bare, unpassivated (001) surface of the C54 polymorph of TiSi₂, surface Ti atom (bonded to 8 Si, and to N of the adsorbate; 0.1 Å above the adsorbate-free surface's top heavy atom; one of 2 alike) beside intact adsorbed Hf(NMe2)4, surface coverage 0.64 nm⁻² by r2SCAN ΔSCF on r2SCAN+rVV10 geometries (remark: its lab check passed, but had no case like this; the thin slab distorts; the surface is metastable, as it has a lower form; its calibration, in a metal, may not carry over) → Ti 2p3/2 BE (vs. E_F, one-point calibration to experiment) 454.20 eV
TiN(111), with a full layer of F in the places of the next N by RPBE ΔSCF on r2SCAN+rVV10 geometries (remark: its lab check passed, but had no case like this; an idealized termination; its calibration, in a metal, may not carry over) → Ti 2p3/2 core-level binding energy of interior atoms in the bulk, relative to E_F and calibrated against one experimental line 454.75 eV
TiN(001)/monoclinic HfO₂(010)/TiN(001) capacitor with excess oxygen (7.5 atoms/nm²), Ti atom (bonded to 3 O at 1.85 to 2.14 Å and 4 N at 2.20 to 2.42 Å; 0.6 Å outside the electrode's outer plane) in a stack by LAK ΔSCF on r2SCAN geometries (remark: atoms' shifts narrowly missed their lab check; one small model of the interface) → Ti 2p3/2 BE (vs. E_F, calibrated to one measured line) 456.57 eV, Ti 2p BE shift vs. the electrode-interior average 1.55 eV